DFT results

With r²SCAN + Landauer transport, we obtain for Mn at a (11-21)[1-100] STGB in hcp Ru (Ru-site substitution, solute areal density 4.77 nm⁻²) (remark: this method missed its lab check on pure metals' clean boundaries; the functionals differ widely on the added resistance; what a magnetic solute adds depends strongly on the functional; may not be converged) a specific resistance, ↑ spin channel only of 0.904 fΩ m² and a spin-down channel area-specific resistance of 1.27 fΩ m². Calculations on an adlayer of CH2CHCHCH2 on Rh(211) (1.07 nm² cell) with r²SCAN+rVV10//rev-vdW-DF2 (remark: at best metastable in rev-vdW-DF2; a forced packing, past saturation; the slab's lower magnetic state isn't used) yield an average binding energy per adsorbate at 4.7 per nm², with negative meaning bound of -1.73 eV. With HSE06 on r²SCAN geometries, we obtain for Zn on In's site at the inversion domain boundary of the type IDB* on (10-10) in InN (space group P63mc) (charge -1) (remark: not checked against measurements) an E_seg at the site nearest the fault plane, negative for binding of -0.069 eV. With binary-encounter-Bethe (BEB) theory on Hartree-Fock orbitals with an ωB97M-V threshold, we obtain for gaseous TiCl3(NSi2H6) (name: trichloro(disilylamido)titanium) (remark: not checked against measurements; Hartree-Fock's electronic state may differ from DFT's) a Maxwellian-averaged ionization rate coefficient at an electron temperature of 2 eV of 2.8e-16 m³/s, a Maxwellian-averaged ionization rate coefficient at an electron temperature of 3 eV of 3e-15 m³/s, a Maxwellian-averaged ionization rate coefficient at an electron temperature of 5 eV of 2.4e-14 m³/s and a Maxwellian-averaged ionization rate coefficient at an electron temperature of 10 eV of 1.4e-13 m³/s. With PBEsol on HSE06 geometries, we obtain for the point defect As_i in c-Si (charge 0, spin 1/2, about Cs symmetry, nucleus: Si with 1 As at 2.27 Å and 3 Si at 2.28 to 2.37 Å, 2.27 Å from the atom with the most spin) (remark: the isotropic part lacks core polarization) an isotropic HFCC of ²⁹Si of -2.56 MHz and a ²⁹Si anisotropic hyperfine parameter b (with A∥ = a + 2b) of -8.86 MHz. Calculations on a freestanding [001]-oriented nanowire, 0.77 nm in diameter, of WSi2 (space group I4/mmm, tetragonal) (wire stoichiometry W9Si18, 27 atoms in the 1D unit cell, temperature 300 K, axial current flow) with r2SCAN (remark: not checked against measurements; magnetic here, unlike the bulk, perhaps spuriously; not relaxed again in its lowest spin state; another spin state competes; the k-mesh may miscount a channel) yield a ballistic conductance of 6.92 G₀, an area-normalized ballistic conductance of 1.15 ×10¹⁵ S/m², a ballistic conductance per unit area relative to bulk of 8.55, a CRTA conductivity divided by the bulk value at identical τ of 5.31 and a majority-spin fraction of the ballistic conductance of 47 %. With r2SCAN, we obtain for Ru migration by the vacancy mechanism in TaC (space group Fm-3m) (on C's site, paired with a vacancy of C, rich limits set by the pure elements or spontaneous vacancies, ignoring other compounds) (remark: this method missed its lab check; diffusion in real samples may be far faster) an activation energy for diffusion including vacancy formation in the tantalum-rich limit of 2.68 eV and an activation energy for diffusion including vacancy formation in the carbon-rich limit of 3.32 eV. With r²SCAN ΔSCF, we obtain for an In atom (neighbours O at 2.01, 2.11, 2.15, 2.19 and 2.37 Å; nearest metal Ga at 3.00 Å; 2.38 Å from the defect) at an O vacancy (charge +2; the missing O was bonded to 1 In, 1 Ga and 2 Zn; nearest metals Ga at 2.2 Å, In at 2.4 Å, Zn at 2.7 Å, Zn at 2.9 Å and Ga at 3.3 Å) in melt-quenched amorphous InGaZnO4 (quench rate 270 K/ps) (remark: not checked against measurements; a learned potential made the glass; without the cell's charged background, about 0.2 eV higher per unit of positive charge) an In 3d binding energy relative to the average for indium in the defect-free film of 0.85 eV. Calculations on gaseous Al(EtCp)⁺ (doublet, cation of: (ethylcyclopentadienyl)aluminium) with ωB97X-D3(BJ) yield a Hirshfeld charge q(Al) of 0.60 e, a Hirshfeld charge on the EtCp ligand of 0.40 e, a Hirshfeld spin on Al of 0.86 and a Hirshfeld spin population on the ethylcyclopentadienyl ligand of 0.14. Calculations on the B_Si-Cu_i associate in alpha-quartz SiO2 (space group P3221, trigonal) (charge +1, spin 1/2, about C1 symmetry, nucleus: O with 1 B at 1.59 Å, 1 Si at 1.65 Å and 1 Cu at 1.84 Å, 1.84 Å from the atom with the most spin) with HSE06 yield an isotropic hyperfine parameter a for ¹⁷O of -33.7 MHz, an axial component of the ¹⁷O hyperfine tensor, (A∥ − A_iso)/2 of -16.1 MHz, a ¹⁷O quadrupolar coupling constant CQ of 5.89 MHz, a quadrupole asymmetry parameter of 0.46, an integrated spin magnetization in the atom's Voronoi volume of 0.085 electrons and an integrated s spin density inside the atomic PAW sphere of 0.004 electrons. Calculations on the Al_Hf-V_O associate in monoclinic HfO2 (charge +2, spin 1/2, on the O site with 3 Hf at a mean 2.08 Å, about C1 symmetry, nucleus: O with 3 Hf at 2.06 to 2.15 Å, 2.73 Å from the atom with the most spin) with r²SCAN on HSE06 geometries (remark: in a test radical the isotropic part was over 25% off the all-electron value) yield an isotropic hyperfine parameter a for ¹⁷O of -8.06 MHz and an axial component of the ¹⁷O hyperfine tensor, (A∥ − A_iso)/2 of -5.05 MHz. Calculations on an O atom (bonded to 3 Ga; 2.09 Å from the defect) at an O vacancy holding one H (charge -1; as H on metal; the missing O was bonded to 1 Ga and 3 Zn; nearest metals Ga at 1.6 Å, Zn at 1.6 Å, Ga at 2.0 Å, Ga at 3.2 Å and Ga at 3.3 Å) in amorphous In-Ga-Zn-O (In:Ga:Zn = 1:3:2) with LAK on r²SCAN geometries (remark: such values missed their lab check; a learned potential made the glass; it may ionize in a larger cell; metals trap two of the electrons, and in HSE06 such forms are almost never as stable as charge +1) yield a C_Q(¹⁷O) of 4.78 MHz. With rev-vdW-DF2//r²SCAN+rVV10, we obtain for 1L-MoS2 after adsorption of 8.6 O/nm² (1.40 nm² surface cell) (remark: a rebuilt layer, which a real surface needn't reach) a vacuum-level shift ΔE_vac from the unmodified surface, with the slab-interior potential as reference of 1.10 eV. Calculations on the aqueous cleavage of the Si-O bond of SiH(OH)2-OSiH3 (a cluster model of hydrogen silsesquioxane) by acid hydrolysis with H3O⁺ (plus 3 explicit H2O, etchant conc. 1 M, proceeding associatively) with DLPNO-CCSD(T)/CBS//B3LYP-D4 plus ωB97M-V/SMD solvation (remark: this method missed its lab check; probably too high, as the hydronium must stay beside the bond) yield a Gibbs free energy of the reactant complex relative to the separated reactants at 25 °C of 37.8 kJ/mol, a Gibbs free energy difference ΔG at 25 °C of transition state 1 (Si-O formation accompanied by H transfer) with respect to the sum of the isolated reactants of 89.2 kJ/mol, a Gibbs energy of the addition intermediate at 25 °C measured from the isolated reactants of 83.0 kJ/mol, a G_rel of transition state 2 (H transfer and Si–O bond rupture, 25 °C, zero at the isolated reactants) of 89.4 kJ/mol and a G_rel of the product complex (25 °C, reference: infinitely separated reactants) of 51.5 kJ/mol. With HSE06, we obtain for the point defect Cu_Ga in alpha-GaN (charge 0, spin 1, about Cs symmetry, nucleus: N with 3 Ga at 1.95 to 1.96 Å and 1 Cu at 1.99 Å, 1.99 Å from the atom with the most spin, mean of 2 alike) a smallest-magnitude principal value of the ¹⁴N hyperfine tensor of 8.44 MHz, an intermediate-magnitude principal value of the ¹⁴N hyperfine tensor of 9.99 MHz, a principal ¹⁴N hyperfine coupling constant of largest magnitude of 32.4 MHz and a core-polarization contribution to the ¹⁴N isotropic hyperfine coupling constant of -8.27 MHz. Calculations on monoclinic (P21/c) ZrO2 with Te on 3.12% of the cation sites (stress-free, one quasi-random Zr31TeO64 cell) with LDA (remark: not checked against measurements) yield an energy relative to the polar o-phase (Pca2_1) of -40.4 meV per formula unit. With RPBE, we obtain for Ir self-diffusion along the coincidence interface of Ir(111) with TiN(001) (16:11 supercell match, relative rotation 4.3°, with the strain (3.6% and 0.3%) applied to TiN) (remark: the same calculation in r2SCAN missed its lab check; an idealized interface) a Q = E_f + Em along [-101] (E_f = 0 if no defect must form) of 2.55 eV, a Q = E_f + Em along [1-21] (E_f = 0 if no defect must form) of 2.55 eV and a minimum activation energy over directions, referenced to bulk diffusion of -1.52 eV. Calculations on the point defect V_Si in hafnon (HfSiO4) (charge -3, spin 1/2, about Cs symmetry, nucleus: O with 2 Hf at 2.05 to 2.13 Å and 1 O at 2.22 Å, with the most spin) with HSE06 (remark: this charge is never the stable one) yield a p-projected spin magnetization within the atom's PAW sphere of 0.707 electrons. With r2SCAN, we obtain for hydrogen interstitial defect in a-In-Sn-O, In/Sn = 9/1 (-1 charge state, H coordinated by three In (1.89, 2.27, 2.34 Å) and 2.46 Å from the closest O) (remark: a learned potential made the glass; this method's wavenumbers just missed their lab check) a largest harmonic wavenumber of the hydrogen vibrations of 1333 cm-1 and a net atomic charge of H from Bader analysis of -0.46 e. With optB88-vdW//r²SCAN+rVV10, we obtain for the reaction O-H* + HfCp(OMe)3 → O-Hf(OMe)3* + CpH (HfCp(OMe)3 = (cyclopentadienyl)trimethoxohafnium) on a-Al2O3 with an OH site density of 7.2 sites/nm² (1.11 nm² supercell) (remark: not checked against measurements; one patch of a glass that a learned potential made; other bonds change too; the slab has a lower form) an E(adsorbed products) − E(separated reactants) of -2.87 eV, an E(separated products) − E(separated reactants) of -2.11 eV and a desorption energy E_des of the gas-phase product of 0.76 eV. With r²SCAN+rVV10, we obtain for one Ne atom in amorphous SiOC (9 at.% C, no H, modeled as Si42C10O64) (guest in the most stable position of one cell, its centre 3 Å from the nearest atom of the empty glass, nearest guest–host pair Ne–O at 3.01 Å) (remark: not checked against measurements; the glass is a bond-switching model) a solution energy E_sol (gas-phase reference, negative = bound) of -0.16 eV and a ZPE term in the dissolution energy of 0.01 eV. Calculations on the reaction Ni(CH2CHCH2)2(g) + 2 SiH2I2(g) → NiSi2(s) + 3 C2H2(g) + 4 H2(g) + 2 I2(g) with ωB97M(2) with measured sublimation enthalpies and rev-vdW-DF2's formation energy of the solid (remark: the same calculation in ωB97M-V missed its lab check) yield a reaction enthalpy ΔH at T = 298 K of 8.01 eV. With one-shot HSE06 on r²SCAN+rVV10 orbitals and geometries, we obtain for an unsupported 6-cation-layer ZrO2 (001) slab cleaved from the tetragonal P42/nmc phase (indexed with a = 3.6 Å, b = 3.6 Å, c = 5.2 Å, coverage of 4 H2O per 26 Å² on each surface) (remark: not checked against measurements; it may have no barrier to the lower form; some molecules are loosely bound and turn easily; sensitive to the arrangement of H; only metastable; the k-mesh can miss a band edge) a χ (bulk CBM, two-surface average) of 2.45 eV. Calculations on a Zn atom (bonded to 4 O; 3.97 Å from the defect) at an O vacancy holding two H (charge +2; as one H on metal and a hydroxyl; the missing O was bonded to 3 In and 1 Zn; nearest metals Zn at 1.9 Å, In at 2.2 Å, In at 2.2 Å, In at 2.7 Å and Zn at 3.3 Å) in amorphous In-Zn mixed oxide with a molar In-to-Zn ratio of 1:1 with r2SCAN (remark: not checked against measurements; a learned potential made the glass; the structure isn't a minimum in HSE06; without the cell's charged background, about 0.2 eV higher per unit of positive charge; with the core hole its sign may differ) yield a Zn 1s binding energy shift in the initial-state approximation, relative to the Zn mean in the pristine film of -0.06 eV and a Zn 1s binding energy shift in the initial-state approximation, relative to the same atom without the defect of -0.12 eV.